DFT results

According to r2SCAN, ordered RhZn2Ge0.5Si0.5(11-20) surface [#187] (6.1 Å thick) (remark: doubtful: the cells may differ in a second way, such as a distortion that only some of them made, so their differences needn't come from the stated change) has a density of electronic states g(E) within roughly 0.2 eV on either side of the Fermi level of 0.434 states/eV per atom.
At the mBEEF level, Ta2MnFe [#225] shows a density of electronic states g(E) within roughly 0.2 eV on either side of the Fermi level of 0.622 states/eV per atom, a mean Fermi velocity ⟨vF⟩ of 3.447 10⁵ m/s, a DOS spin polarization near EF of 66.29 % and a highest spin magnetic moment among all atomic sites of 1.579 μ_B.
At the LDA level, AlB2-type tantalum diboride [#191] shows a density of electronic states g(E) within roughly 0.2 eV on either side of the Fermi level of 0.320 states/eV per atom and a mean Fermi velocity ⟨vF⟩ of 9.057 10⁵ m/s.
At the PBEsol level, SrMgPt2Sn(100) surface [#119] (8.7 Å thick) shows a density of electronic states g(E) within roughly 0.2 eV on either side of the Fermi level of 0.510 states/eV per atom.
At the optB88-vdW level, Zr6CuTe2(10-10) surface [#189] (19.7 Å thick) shows a density of electronic states g(E) within roughly 0.2 eV on either side of the Fermi level of 1.000 states/eV per atom.
According to LDA, Ag2H2F5(100) surface [#71] (5.3 Å thick) has a density of electronic states g(E) within roughly 0.2 eV on either side of the Fermi level of 0.517 states/eV per atom.
According to HISS, the (11-20) surface of Y2Cu2GeSn [P3m1] (8.7 Å film) (remark: doubtful) has a density of electronic states g(E) within roughly 0.2 eV on either side of the Fermi level of 0.202 states/eV per atom.
According to r2SCAN+D3(BJ)-ATM, the (100) surface of Ti2C [Pnma] (9.9 Å film) has a density of electronic states g(E) within roughly 0.2 eV on either side of the Fermi level of 0.856 states/eV per atom.
At the r2SCAN+rVV10 level, CoNi5(010) surface [#65] (10.4 Å thick) shows a density of electronic states g(E) within roughly 0.2 eV on either side of the Fermi level of 1.077 states/eV per atom, a DOS spin polarization near EF of -79.37 % and a highest spin magnetic moment among all atomic sites of 2.068 μ_B.
At the PBEsol level, MgMnP(100) surface [#129] (5.6 Å thick) shows a density of electronic states g(E) within roughly 0.2 eV on either side of the Fermi level of 0.595 states/eV per atom, a DOS spin polarization near EF of -8.09 % and a highest spin magnetic moment among all atomic sites of 2.182 μ_B.
At the TASK level, CrFeCoGa [#216] shows a density of electronic states g(E) within roughly 0.2 eV on either side of the Fermi level of 1.507 states/eV per atom, a mean Fermi velocity ⟨vF⟩ of 1.334 10⁵ m/s, a DOS spin polarization near EF of -26.36 % and a highest spin magnetic moment among all atomic sites of 2.611 μ_B.
According to BEEF-vdW, CsCuF3 [#140] has a density of electronic states g(E) within roughly 0.2 eV on either side of the Fermi level of 0.204 states/eV per atom.
At the BEEF-vdW level, a sheet of NiTa2S6 [#12] (2-layer) shows a density of electronic states g(E) within roughly 0.2 eV on either side of the Fermi level of 0.154 states/eV per atom.
According to HSE06, RhNi4Cu4 [I4/mmm] (remark: doubtful: the run may have ended in a false, metastable or unconverged electronic or spin state) has a density of electronic states g(E) within roughly 0.2 eV on either side of the Fermi level of 0.322 states/eV per atom, a DOS spin polarization near EF of -17.47 % and a highest spin magnetic moment among all atomic sites of 0.837 μ_B.
According to PBEsol, NbMo4(110) surface [#87] (15.0 Å thick) has a density of electronic states g(E) within roughly 0.2 eV on either side of the Fermi level of 0.638 states/eV per atom.
According to r2SCAN, Ti2Sn(001) surface [#139] (13.5 Å thick) has a density of electronic states g(E) within roughly 0.2 eV on either side of the Fermi level of 1.580 states/eV per atom.